At the rSCAN level, a neutral Al vacancy (site 2 of 2) in GaAl2As3 in P3m1 (24-atom cell, from the pure elements) (remark: doubtful: it includes the strain energy of another functional's geometry) shows a formation energy of 4.22 eV.
At the MACE-MPA-0 (machine-learned potential) level, Co2RuNi2Si10 in Imm2 shows a volume of 13.6 Å³ per atom.
In the lab, Mo3Si (Pm-3n) shows a formation enthalpy of -116.4 kJ/mol (cubic). According to DFT (PBEsol), Cr3Si-type trimolybdenum silicide (remark: doubtful: it includes the strain energy of another functional's geometry) has a formation energy of -0.36 eV per atom.
At the DFT (PBEsol) level, N_O in rutile hafnium oxide in P42/mnm (6.25% N-doped) (remark: doubtful) shows a largest spin moment on one atom of 0.583 μB.
According to DFT (PBE), the (010) face of Ga2AsN in Cm (t_film = 16.0 Å) (remark: doubtful: it includes the strain energy of another functional's geometry) has a surface energy of 0.55 J/m².
As measured, bulk GeBiSbTe4 (trigonal, R-3m) has a band gap of 0.2 eV. According to HSE06@PBE, a 2D sheet of GeBiSbTe4 in P21/m (2-layer slab) has a calculated band gap of 0.78 eV.
At the DFT (PBEsol) level, TiWGe2Si2 in F222 shows a bulk modulus of 169 GPa.
At the DFT (PBEsol) level, the (110) face of B2 ScAg (t_film = 14.4 Å) shows a surface energy of 1.29 J/m².
At the MACE-MPA-0+D3(BJ) (machine-learned potential) level, the (11-20) face of HfSiC2 in R3m (t_film = 5.0 Å) shows a surface energy of 1.60 J/m².
At the DFT (PBE) level, the (100) face of YScAlN3 in C2/m (t_film = 14.4 Å) shows a surface energy of 2.07 J/m².
At the r2SCAN+rVV10 level, a 2D sheet of Hf3SnSe2S6 in C2/m (2-layer slab) shows an ionization energy of 6.57 eV.
Experiment gives WTe2 (Pmn21) a formation enthalpy of -38 kJ/mol (single crystal, 298.15 K, fluorine combustion calorimetry). According to PET-MAD-S 1.6 (machine-learned potential), orthorhombic tungsten ditelluride (remark: doubtful: it includes the strain energy of another functional's geometry) has a formation energy of -0.09 eV per atom.